First-principles data

## SiMe3(NEt2) adsorbed on Si(100)-(2×1), with one OH and one H on each dimer, and every OH on the same side of the row, associative (non-dissociative) adsorption at 0.85 nm⁻²
r2SCAN+rVV10 results
adsorption-induced deformation energy of the surface: 0.15 eV
ΔE_def of the adsorbate: 0.07 eV
adsorbate-slab interaction energy, excluding deformation energies: -1.05 eV
nonlocal dispersion component of E_ads: -0.44 eV

## CO2 adsorbed on bare bixbyite In2O3(111), coverage 0.56 per nm², intact
r2SCAN+rVV10 results
adsorption-induced deformation energy of the surface: 0.72 eV
ΔE_def of the adsorbate: 2.52 eV
adsorbate-slab interaction energy, excluding deformation energies: -4.06 eV
nonlocal dispersion component of E_ads: -0.19 eV
ΔZPE of adsorption: 0.05 eV
harmonic wavenumber of the highest-frequency adsorbate mode: 1806 cm⁻¹

## ClF3 adsorbate on β-phase Si3N4(0001) with 6.0 F and 6.0 NH per nm², associative (non-dissociative) adsorption at 0.67 nm⁻²
r2SCAN+rVV10 results
adsorption-induced deformation energy of the surface: 0.03 eV
ΔE_def of the adsorbate: 0.02 eV
adsorbate-slab interaction energy, excluding deformation energies: -0.46 eV
nonlocal dispersion component of E_ads: -0.18 eV
ΔZPE of adsorption: 0.02 eV
harmonic wavenumber of the highest-frequency adsorbate mode: 746 cm⁻¹

## GaEt3 adsorbed on bare cubic TaN(100), distorted, associative (non-dissociative) adsorption at 0.65 nm⁻²
r2SCAN+rVV10 results
remark: the thin slab distorts; the surface is metastable, as it has a lower form
adsorption-induced deformation energy of the surface: 0.15 eV
ΔE_def of the adsorbate: 0.72 eV
adsorbate-slab interaction energy, excluding deformation energies: -2.83 eV
nonlocal dispersion component of E_ads: -0.77 eV

## acetic acid adsorbed on aminated monoclinic HfO2(001), with 3.8 bridging NH2 and 3.8 bridging OH per nm², associative (non-dissociative) adsorption at 0.95 nm⁻²
r2SCAN+rVV10 results
remark: the surface is metastable, as it has a lower form; at best metastable, as a reacted form is lower in r2SCAN+rVV10; a bond of the surface opens
adsorption-induced deformation energy of the surface: 2.54 eV
ΔE_def of the adsorbate: 2.81 eV
adsorbate-slab interaction energy, excluding deformation energies: -6.54 eV
nonlocal dispersion component of E_ads: -0.35 eV

## H2O2 adsorbed on the clean anatase TiO2(101) surface, associative (non-dissociative) adsorption at 0.86 nm⁻²
r2SCAN+rVV10 results
adsorption-induced deformation energy of the surface: 0.24 eV
ΔE_def of the adsorbate: 0.09 eV
adsorbate-slab interaction energy, excluding deformation energies: -1.42 eV
nonlocal dispersion component of E_ads: -0.17 eV
ΔZPE of adsorption: 0.08 eV
harmonic wavenumber of the highest-frequency adsorbate mode: 3575 cm⁻¹

## BCl3 on F-terminated monoclinic ZrO2(-111), 18.0 F per nm², associative (non-dissociative) adsorption at 0.75 nm⁻²
r2SCAN+rVV10 results
remark: the surface is metastable, as it has a lower form; a bond of the surface opens
adsorption-induced deformation energy of the surface: 3.01 eV
ΔE_def of the adsorbate: 1.88 eV
adsorbate-slab interaction energy, excluding deformation energies: -5.33 eV
nonlocal dispersion component of E_ads: -0.46 eV
ΔZPE of adsorption: 0.04 eV
harmonic wavenumber of the highest-frequency adsorbate mode: 995 cm⁻¹

## ethylene glycol adsorbed on bare Cu(111), associative (non-dissociative) adsorption at 1.14 nm⁻²
r2SCAN+rVV10 results
adsorption-induced deformation energy of the surface: 0.05 eV
ΔE_def of the adsorbate: 0.07 eV
adsorbate-slab interaction energy, excluding deformation energies: -0.92 eV
nonlocal dispersion component of E_ads: -0.33 eV

## GaCl3/C54-TiSi2(001) adsorption system with a bare substrate, associative (non-dissociative) adsorption at 0.64 nm⁻²
r2SCAN+rVV10 results
remark: the thin slab distorts; the surface is metastable, as it has a lower form; at best metastable, as a reacted form is lower in r2SCAN+rVV10
adsorption-induced deformation energy of the surface: 0.29 eV
ΔE_def of the adsorbate: 1.93 eV
adsorbate-slab interaction energy, excluding deformation energies: -5.53 eV
nonlocal dispersion component of E_ads: -0.39 eV
ΔZPE of adsorption: 0.01 eV
harmonic wavenumber of the highest-frequency adsorbate mode: 424 cm⁻¹

## CO adsorbate on bixbyite Y2O3(111) bearing 3.1 bridging F per nm² from fluorination, associative (non-dissociative) adsorption at 0.52 nm⁻²
r2SCAN+rVV10 results
adsorption-induced deformation energy of the surface: 0.02 eV
ΔE_def of the adsorbate: 0.00 eV
adsorbate-slab interaction energy, excluding deformation energies: -0.46 eV
nonlocal dispersion component of E_ads: -0.10 eV
ΔZPE of adsorption: 0.04 eV
harmonic wavenumber of the highest-frequency adsorbate mode: 2217 cm⁻¹

## Hf(OEt)4 adsorbed on hydroxylated α-Al2O3(0001), with 15.3 bridging OH per nm², associative (non-dissociative) adsorption at 0.73 nm⁻²
r2SCAN+rVV10 results
adsorption-induced deformation energy of the surface: 0.53 eV
ΔE_def of the adsorbate: 0.77 eV
adsorbate-slab interaction energy, excluding deformation energies: -3.31 eV
nonlocal dispersion component of E_ads: -0.81 eV

## TiF4 adsorbed on bare TiN(100), coverage 0.86 per nm², intact
r2SCAN+rVV10 results
adsorption-induced deformation energy of the surface: 0.65 eV
ΔE_def of the adsorbate: 3.56 eV
adsorbate-slab interaction energy, excluding deformation energies: -7.87 eV
nonlocal dispersion component of E_ads: -0.42 eV
ΔZPE of adsorption: 0.03 eV
harmonic wavenumber of the highest-frequency adsorbate mode: 700 cm⁻¹

## CF2 on the (101) surface of α-cristobalite SiO2 carrying 4.9 Si–CH3 groups per nm², associative (non-dissociative) adsorption at 0.61 nm⁻²
r2SCAN+rVV10 results
remark: at best metastable, as a reacted form is lower in r2SCAN+rVV10
adsorption-induced deformation energy of the surface: 0.03 eV
ΔE_def of the adsorbate: 0.00 eV
adsorbate-slab interaction energy, excluding deformation energies: -0.23 eV
nonlocal dispersion component of E_ads: -0.14 eV
ΔZPE of adsorption: 0.03 eV
harmonic wavenumber of the highest-frequency adsorbate mode: 1208 cm⁻¹

## CoCp(CO)2 adsorbed on bare Ti(0001), associative (non-dissociative) adsorption at 0.84 nm⁻²
r2SCAN+rVV10 results
remark: partly dissociated, with a bond stretched by over 18%; may include a change of the slab's magnetic state; the slab's magnetism is unchecked; the slab's magnetism is probably much exaggerated
adsorption-induced deformation energy of the surface: 1.01 eV
ΔE_def of the adsorbate: 10.24 eV
adsorbate-slab interaction energy, excluding deformation energies: -18.97 eV
nonlocal dispersion component of E_ads: -0.84 eV

## Hf(NEtMe)4 adsorbed on bare Ir(111), associative (non-dissociative) adsorption at 0.63 nm⁻²
r2SCAN+rVV10 results
adsorption-induced deformation energy of the surface: 0.41 eV
ΔE_def of the adsorbate: 3.43 eV
adsorbate-slab interaction energy, excluding deformation energies: -7.59 eV
nonlocal dispersion component of E_ads: -1.73 eV

## SiH3(NEt2) adsorbed on bare W(110), associative (non-dissociative) adsorption at 0.88 nm⁻²
r2SCAN+rVV10 results
adsorption-induced deformation energy of the surface: 0.20 eV
ΔE_def of the adsorbate: 2.24 eV
adsorbate-slab interaction energy, excluding deformation energies: -6.25 eV
nonlocal dispersion component of E_ads: -0.72 eV

## N2H4 adsorbed on freestanding graphene, associative (non-dissociative) adsorption at 0.77 nm⁻²
r2SCAN+rVV10 results
adsorption-induced deformation energy of the surface: 0.00 eV
ΔE_def of the adsorbate: -0.01 eV
adsorbate-slab interaction energy, excluding deformation energies: -0.22 eV
nonlocal dispersion component of E_ads: -0.12 eV
ΔZPE of adsorption: 0.02 eV
harmonic wavenumber of the highest-frequency adsorbate mode: 3547 cm⁻¹

## AlCl3 adsorbed on the clean Ni(111) surface, associative (non-dissociative) adsorption at 1.20 nm⁻²
r2SCAN+rVV10 results
remark: at best metastable, as a reacted form is lower in r2SCAN+rVV10
adsorption-induced deformation energy of the surface: 0.11 eV
ΔE_def of the adsorbate: 1.45 eV
adsorbate-slab interaction energy, excluding deformation energies: -3.78 eV
nonlocal dispersion component of E_ads: -0.50 eV
ΔZPE of adsorption: 0.00 eV
harmonic wavenumber of the highest-frequency adsorbate mode: 528 cm⁻¹

## N2 on the AlN(0001) surface with 3/4 ML NH2 and 1/4 ML NH3 on the top Al atoms, associative (non-dissociative) adsorption at 1.00 nm⁻²
r2SCAN+rVV10 results
remark: the slab has an unscreened polarization field
adsorption-induced deformation energy of the surface: 0.00 eV
ΔE_def of the adsorbate: 0.00 eV
adsorbate-slab interaction energy, excluding deformation energies: -0.11 eV
nonlocal dispersion component of E_ads: -0.08 eV
ΔZPE of adsorption: 0.01 eV
harmonic wavenumber of the highest-frequency adsorbate mode: 2424 cm⁻¹

## WF6 adsorbed on Ge(100)-(2×1), with one H on each dimer atom, coverage 0.78 per nm², intact
r2SCAN+rVV10 results
remark: the gap nearly closes, so it's sensitive to the cell and method
adsorption-induced deformation energy of the surface: 0.00 eV
ΔE_def of the adsorbate: 0.01 eV
adsorbate-slab interaction energy, excluding deformation energies: -0.36 eV
nonlocal dispersion component of E_ads: -0.24 eV

## hexafluorobutadiene adsorbed on bare NiAl(110), associative (non-dissociative) adsorption at 1.08 nm⁻²
r2SCAN+rVV10 results
remark: at best metastable, as a reacted form is lower in r2SCAN+rVV10
adsorption-induced deformation energy of the surface: 0.00 eV
ΔE_def of the adsorbate: 0.06 eV
adsorbate-slab interaction energy, excluding deformation energies: -0.57 eV
nonlocal dispersion component of E_ads: -0.37 eV

## HfF4 adsorbed at the bare (110) facet of RuO2, associative (non-dissociative) adsorption at 0.85 nm⁻²
r2SCAN+rVV10 results
remark: the slab's magnetism is unchecked; the slab's magnetism is probably much exaggerated
adsorption-induced deformation energy of the surface: 0.64 eV
ΔE_def of the adsorbate: 2.93 eV
adsorbate-slab interaction energy, excluding deformation energies: -6.43 eV
nonlocal dispersion component of E_ads: -0.48 eV
ΔZPE of adsorption: 0.04 eV
harmonic wavenumber of the highest-frequency adsorbate mode: 658 cm⁻¹

## aniline adsorbed on hydroxylated hexagonal La2O3(0001), with 10.0 OH per nm², associative (non-dissociative) adsorption at 0.83 nm⁻²
r2SCAN+rVV10 results
remark: one of several forms of this termination; the surface is metastable, as it has a lower form; a bond of the surface opens
adsorption-induced deformation energy of the surface: 0.45 eV
ΔE_def of the adsorbate: 0.06 eV
adsorbate-slab interaction energy, excluding deformation energies: -1.63 eV
nonlocal dispersion component of E_ads: -0.47 eV

## ZrCl4 on the GaN(0001) surface with 3/4 ML NH2 and 1/4 ML NH3 on the top Ga atoms, associative (non-dissociative) adsorption at 0.95 nm⁻²
r2SCAN+rVV10 results
remark: the slab has an unscreened polarization field
adsorption-induced deformation energy of the surface: 2.45 eV
ΔE_def of the adsorbate: 3.24 eV
adsorbate-slab interaction energy, excluding deformation energies: -7.38 eV
nonlocal dispersion component of E_ads: -0.57 eV
ΔZPE of adsorption: 0.03 eV
harmonic wavenumber of the highest-frequency adsorbate mode: 313 cm⁻¹

## atomic F adsorbed on amorphous InGaZnO4 with 6.9 OH per nm², coverage 0.86 per nm²
r2SCAN+rVV10 results
remark: one small patch, and a learned potential made the glass; the surface is metastable, as it has a lower form
adsorption-induced deformation energy of the surface: 2.24 eV
adsorbate-slab interaction energy, excluding deformation energies: -4.83 eV
nonlocal dispersion component of E_ads: -0.20 eV
ΔZPE of adsorption: 0.05 eV
harmonic wavenumber of the highest-frequency adsorbate mode: 517 cm⁻¹

## Hf(MeCp)2Me(OMe) adsorbed on amorphous Si2N2O with 1.7 NH2, 3.4 OH and 3.4 NH per nm², associative (non-dissociative) adsorption at 0.85 nm⁻²
r2SCAN+rVV10 results
remark: one small patch, and a learned potential made the glass; the surface is metastable, as it has a lower form
adsorption-induced deformation energy of the surface: 0.06 eV
ΔE_def of the adsorbate: 0.06 eV
adsorbate-slab interaction energy, excluding deformation energies: -1.19 eV
nonlocal dispersion component of E_ads: -0.65 eV

## B2H6/Si0.5Ge0.5(100) adsorption system, clean p(2×2) substrate with buckled dimers, associative (non-dissociative) adsorption at 0.82 nm⁻²
r2SCAN+rVV10 results
remark: one random arrangement of the alloy
adsorption-induced deformation energy of the surface: 0.06 eV
ΔE_def of the adsorbate: 0.08 eV
adsorbate-slab interaction energy, excluding deformation energies: -0.55 eV
nonlocal dispersion component of E_ads: -0.19 eV

## Sn(NMe2)4 adsorbed on a free monolayer of MoS2, associative (non-dissociative) adsorption at 0.72 nm⁻²
r2SCAN+rVV10 results
adsorption-induced deformation energy of the surface: 0.00 eV
ΔE_def of the adsorbate: 0.14 eV
adsorbate-slab interaction energy, excluding deformation energies: -0.88 eV
nonlocal dispersion component of E_ads: -0.66 eV

## H2 adsorbed at the bare (100) facet of MgO, associative (non-dissociative) adsorption at 0.71 nm⁻²
r2SCAN+rVV10 results
adsorption-induced deformation energy of the surface: 0.00 eV
ΔE_def of the adsorbate: 0.00 eV
adsorbate-slab interaction energy, excluding deformation energies: -0.08 eV
nonlocal dispersion component of E_ads: -0.04 eV
ΔZPE of adsorption: 0.06 eV
harmonic wavenumber of the highest-frequency adsorbate mode: 4346 cm⁻¹

## tricarbonyl(2,3-dimethylbutadiene)ruthenium adsorbed on bare Ru(0001), associative (non-dissociative) adsorption at 0.99 nm⁻²
r2SCAN+rVV10 results
remark: at best metastable, as a reacted form is lower in r2SCAN+rVV10
adsorption-induced deformation energy of the surface: 0.69 eV
ΔE_def of the adsorbate: 2.89 eV
adsorbate-slab interaction energy, excluding deformation energies: -7.73 eV
nonlocal dispersion component of E_ads: -1.12 eV

## NF3 adsorbed on the fluorinated wurtzite ZnO(10-10) surface with a surface F density of 11.9 nm⁻², associative (non-dissociative) adsorption at 0.75 nm⁻²
r2SCAN+rVV10 results
remark: the surface is metastable, as it has a lower form; at best metastable, as a reacted form is lower in r2SCAN+rVV10
adsorption-induced deformation energy of the surface: 0.04 eV
ΔE_def of the adsorbate: 0.01 eV
adsorbate-slab interaction energy, excluding deformation energies: -0.41 eV
nonlocal dispersion component of E_ads: -0.22 eV
ΔZPE of adsorption: 0.03 eV
harmonic wavenumber of the highest-frequency adsorbate mode: 1060 cm⁻¹

## CO adsorbed on the clean Pt(111) surface, associative (non-dissociative) adsorption at 0.94 nm⁻²
r2SCAN+rVV10 results
adsorption-induced deformation energy of the surface: 0.15 eV
ΔE_def of the adsorbate: 0.16 eV
adsorbate-slab interaction energy, excluding deformation energies: -2.42 eV
nonlocal dispersion component of E_ads: -0.17 eV
ΔZPE of adsorption: 0.06 eV
harmonic wavenumber of the highest-frequency adsorbate mode: 1793 cm⁻¹